Simulation summary

Sn-doped polar orthorhombic HfO<sub>2</sub> (Pca2₁) with Sn on 6.25% of cation sites, ε = 0% (biaxial), (111) film, Hf<sub>30</sub>Sn<sub>2</sub>O<sub>64</sub> SQS supercell, uniform P reversal, spacer and polar layers trading places by HSE06 on r2SCAN+rVV10 geometries -> calculated E<sub>gap</sub> (at the transition state) 6.1 eV
polar Pca2₁ phase of HfO<sub>2</sub> with 6.25 cat.% Gd and compensating vacancies on 1.56% of O sites, epitaxially strained to the (111) plane of the polar phase at 0% biaxial strain, in its own lowest-energy orientation, single Hf<sub>30</sub>Gd<sub>2</sub>O<sub>63</sub> SQS by PBEsol (remark: not checked against measurements; 4f levels left out) -> calculated E<sub>gap</sub> (counting any defect levels) 3.4 eV
wurtzite AlN with Hf on 6.25% of the cation sites and compensating vacancies on 2.08% of the cation sites, (0001) film at +1% biaxial strain, one quasi-random Al44Hf3N48 cell, uniform polarization reversal through the layered hexagonal structure by HSE06 on r2SCAN+rVV10 geometries -> calculated E<sub>gap</sub> (at the transition state) 3.9 eV
bilayer of WSiGeN4 (N-Ge-N-W-N-Si-N from the bottom) on MoSi2N4 in AbBcBbA BaAcAaB stacking, sites labeled bottom to top, uppercase for anions and lowercase for cations, strained to the same lattice parameter by HSE06 on r2SCAN+rVV10 geometries (remark: not checked against measurements) -> calculated E<sub>gap</sub> 2.1 eV
wurtzite AlN with 25% Sr and 25% Zr on the cation sublattice, zero stress, one Al<sub>24</sub>Sr<sub>12</sub>Zr<sub>12</sub>N<sub>48</sub> special quasirandom structure (SQS) by HSE06 on r2SCAN+rVV10 geometries (remark: this method missed its lab check) -> calculated E<sub>gap</sub> (counting any defect levels) 2.3 eV
polar Pca2₁ phase of ZrO<sub>2</sub> with 6.25 cat.% Ba and 6.25 cat.% W, zero stress, one Zr<sub>28</sub>Ba<sub>2</sub>W<sub>2</sub>O<sub>64</sub> special quasirandom structure (SQS) by HSE06 on r2SCAN+rVV10 geometries (remark: not checked against measurements) -> calculated E<sub>gap</sub> (counting any defect levels) 4.0 eV
anatase cell of 24 TiO<sub>2</sub> units in which gallium replaces 2 of the titanium atoms and 1 oxygen atom is missing, min-energy config. found, stress = 0, SG Pm by DD-PBE0 on r2SCAN+rVV10 geometries (remark: not checked against measurements) -> calculated E<sub>gap</sub> 3.8 eV
antipolar orthorhombic (Pbca) Hf0.5Zr0.5O2 with Gd on 12.5% of the cation sites and compensating vacancies on 3.12% of the O sites, clamped to the polar phase's (111) plane at +2% biaxial strain, in its own lowest orientation, one quasi-random Hf14Zr14Gd4O62 cell by HSE06 on r2SCAN+rVV10 geometries (remark: not checked against measurements; 4f levels left out) -> calculated E<sub>gap</sub> (counting any defect levels) 5.3 eV
tetragonal (P42/nmc) HfO2 with Nd on 6.25% of the cation sites and compensating vacancies on 1.56% of the O sites, clamped to the polar phase's (111) plane at -2% biaxial strain, in its own lowest orientation, one quasi-random Hf30Nd2O63 cell by HSE06 on r2SCAN+rVV10 geometries (remark: not checked against measurements; the tetragonal cell is distorted, and is tetragonal only on average; 4f levels left out) -> calculated E<sub>gap</sub> (counting any defect levels) 5.8 eV
polar Pca2₁ phase of ZrO<sub>2</sub> with 3.12 cat.% Zn and 3.12 cat.% Mo, zero external stress, single Zr<sub>30</sub>ZnMoO<sub>64</sub> SQS cell, concerted ferroelectric switching via tetragonal geometry by HSE06 on r2SCAN+rVV10 geometries -> calculated E<sub>gap</sub> (at the transition state) 3.5 eV
In/Lu co-substituted AlN in the layered hexagonal phase, kept flat, with cation-site fractions of 8.33% and 8.33%, respectively, zero stress, one Al<sub>40</sub>In<sub>4</sub>Lu<sub>4</sub>N<sub>48</sub> special quasirandom structure (SQS) by HSE06 on r2SCAN+rVV10 geometries (remark: this method missed its lab check) -> calculated E<sub>gap</sub> (counting any defect levels) 3.7 eV
a bilayer of HfSSe (S-Hf-Se from the bottom) on HfSe2 in AbC BcA stacking, sites lettered from the bottom, anions in capitals, strained to a common lattice by LDA (remark: not checked against measurements; rough, as the gap is nearly or fully closed) -> calculated E<sub>gap</sub> 0.1 eV
polar Pca2₁ phase of Hf<sub>0.5</sub>Zr<sub>0.5</sub>O<sub>2</sub> with 6.25 cat.% Eu and compensating vacancies on 1.56% of O sites, unstressed, a single quasi-random Hf<sub>15</sub>Zr<sub>15</sub>Eu<sub>2</sub>O<sub>63</sub> supercell, uniform P reversal in which polar and spacer layers trade places by HSE06 on r2SCAN+rVV10 geometries (remark: 4f levels left out) -> calculated E<sub>gap</sub> (at the transition state) 5.2 eV
Na/Ga co-substituted ZnO in the layered hexagonal phase, kept flat, with cation-site fractions of 8.33% and 8.33%, respectively, zero stress, one Zn<sub>40</sub>Na<sub>4</sub>Ga<sub>4</sub>O<sub>48</sub> special quasirandom structure (SQS) by r2SCAN (remark: the same calculation in HSE06 missed its lab check) -> calculated E<sub>gap</sub> (counting any defect levels) 1.3 eV
α-In<sub>2</sub>Se<sub>3</sub>-type Ga<sub>2</sub>Se<sub>2</sub>Te QL, atomic order Se-Ga-Se-Ga-Te (bottom first), top-tetrahedral reversed form strained to the lattice of the bottom-tetrahedral polar form by HSE06 on r2SCAN+rVV10 geometries (remark: not checked against measurements) -> calculated E<sub>gap</sub> 2.0 eV
polar o-phase Hf<sub>0.5</sub>Zr<sub>0.5</sub>O<sub>2</sub> (Pca21, No. 29) with Se at an anion-site fraction of 6.25%, zero stress, one Hf<sub>16</sub>Zr<sub>16</sub>O<sub>60</sub>Se<sub>4</sub> special quasirandom structure (SQS) by HSE06 on r2SCAN+rVV10 geometries (remark: not checked against measurements) -> calculated E<sub>gap</sub> (counting any defect levels) 2.9 eV
layered hexagonal (held flat) AlN with Zn on 16.7% of the cation sites and Ti on 16.7% of the cation sites, clamped to the wurtzite phase's (0001) plane at +2% biaxial strain, one quasi-random Al32Zn8Ti8N48 cell by HSE06 on r2SCAN+rVV10 geometries (remark: this method missed its lab check) -> calculated E<sub>gap</sub> (counting any defect levels) 1.3 eV
titanium-doped o-HfO<sub>2</sub> (Pbcn), dopant content 12.5% of cation sites, epitaxially strained to the (001) plane of the polar phase at 0% biaxial strain, in its own lowest-energy orientation, single Hf<sub>28</sub>Ti<sub>4</sub>O<sub>64</sub> SQS by HSE06 on r2SCAN+rVV10 geometries (remark: not checked against measurements) -> calculated E<sub>gap</sub> (counting any defect levels) 4.8 eV
polar Pca2₁ phase of ZrO<sub>2</sub> with 6.25 cat.% Lu and compensating vacancies on 1.56% of O sites, (111) film biaxially strained by -2%, one Zr<sub>30</sub>Lu<sub>2</sub>O<sub>63</sub> SQS, P reversal in 32 f.u., lowest path found, path unconstrained by HSE06 on r2SCAN+rVV10 geometries -> calculated E<sub>gap</sub> (at the transition state) 5.3 eV
antipolar orthorhombic (Pbca) Hf0.25Zr0.75O2 with Ba on 6.25% of the cation sites and compensating vacancies on 3.12% of the O sites, stress-free, one quasi-random Zr23Hf7Ba2O62 cell by HSE06 on r2SCAN+rVV10 geometries (remark: not checked against measurements) -> calculated E<sub>gap</sub> (counting any defect levels) 5.4 eV
yttrium-doped HfO<sub>2</sub>, antipolar orthorhombic phase (Pbca), 12.5% of cation sites doped, 3.12% of oxygen sites vacant as compensation, epitaxially strained to the (001) plane of the polar phase at +2% biaxial strain, in its own lowest-energy orientation, single Hf<sub>28</sub>Y<sub>4</sub>O<sub>62</sub> SQS by r2SCAN (remark: not checked against measurements) -> calculated E<sub>gap</sub> (counting any defect levels) 4.5 eV
polar Pca2₁ phase of HfO<sub>2</sub> with 6.25 cat.% Sr and 12.5 cat.% Nb, zero stress, one Hf<sub>26</sub>Nb<sub>4</sub>Sr<sub>2</sub>O<sub>64</sub> special quasirandom structure (SQS) by HSE06 on r2SCAN+rVV10 geometries (remark: not checked against measurements) -> calculated E<sub>gap</sub> (counting any defect levels) 4.5 eV
polar Pca2₁ phase of ZrO<sub>2</sub> with 6.25 cat.% La and compensating vacancies on 1.56% of O sites, epitaxially strained to the (001) plane of the polar phase at +3% biaxial strain, in its own lowest-energy orientation, single Zr<sub>30</sub>La<sub>2</sub>O<sub>63</sub> SQS by PBEsol (remark: not checked against measurements) -> calculated E<sub>gap</sub> (counting any defect levels) 3.5 eV
single layer of NbOI<sub>2</sub>-type HfOCl<sub>2</sub>, relaxed from a polar initial structure by r2SCAN+rVV10 (remark: not checked against measurements; it has no polar well; another form is lower than the polar one) -> calculated E<sub>gap</sub> 3.0 eV
P21/c-phase Hf<sub>0.5</sub>Zr<sub>0.5</sub>O<sub>2</sub> with 6.25% of the cation sites taken by La and 3.12% of the anion sites taken by H, zero stress, one Hf<sub>15</sub>Zr<sub>15</sub>La<sub>2</sub>O<sub>62</sub>H<sub>2</sub> special quasirandom structure (SQS) by LDA (remark: not checked against measurements) -> calculated E<sub>gap</sub> (counting any defect levels) 3.8 eV
polar orthorhombic (Pca21) Hf0.5Zr0.5O2 with Al on 6.25% of the cation sites and F on 3.12% of the anion sites, stress-free, one quasi-random Hf15Zr15Al2O62F2 cell by HSE06 on r2SCAN+rVV10 geometries (remark: not checked against measurements) -> calculated E<sub>gap</sub> (counting any defect levels) 5.8 eV
wurtzite GaN with Ca on 8.33% of the cation sites and Si on 8.33% of the cation sites, (0001) film at +2% biaxial strain, one quasi-random Ga40Ca4Si4N48 cell, lowest unconstrained path found for polarization reversal in 48 formula units by HSE06 on r2SCAN+rVV10 geometries -> calculated E<sub>gap</sub> (at the transition state) 2.8 eV
Sr+Ti co-substituted rocksalt AlN (cation-site fractions: 4.17% Sr, 4.17% Ti), zero stress, one Al<sub>44</sub>Sr<sub>2</sub>Ti<sub>2</sub>N<sub>48</sub> special quasirandom structure (SQS) by PBEsol (remark: the same calculation in HSE06 missed its lab check) -> calculated E<sub>gap</sub> (counting any defect levels) 1.5 eV
wurtzite-structure ZnO with 25% of its cation sites occupied by Be, uniform switching path through layered-hexagonal, (0001) film, ε<sub>biax</sub> = +1%, one quasirandom Zn<sub>36</sub>Be<sub>12</sub>O<sub>48</sub> cell by HSE06 on r2SCAN+rVV10 geometries -> calculated E<sub>gap</sub> (at the transition state) 3.5 eV
wurtzite-structure AlN with 8.33% of its cation sites occupied by Y, uniform switching path through layered-hexagonal, (0001) film, ε<sub>biax</sub> = -2%, one quasirandom Al<sub>44</sub>Y<sub>4</sub>N<sub>48</sub> cell by HSE06 on r2SCAN+rVV10 geometries -> calculated E<sub>gap</sub> (at the transition state) 3.9 eV
rutile TiO2 with 1 Zn for Ti and 2 F for O in 16 formula units, lowest arrangement found, stress-free, space group C2/m by DD-PBE0 on r2SCAN+rVV10 geometries (remark: not checked against measurements) -> calculated E<sub>gap</sub> 3.2 eV
layered hexagonal (held flat) Zn0.67Mg0.33O with Ga on 4.17% of the cation sites and compensating vacancies on 2.08% of the cation sites, stress-free, one quasi-random Zn29Mg16Ga2O48 cell by HSE06 on r2SCAN+rVV10 geometries (remark: this method missed its lab check) -> calculated E<sub>gap</sub> (counting any defect levels) 3.1 eV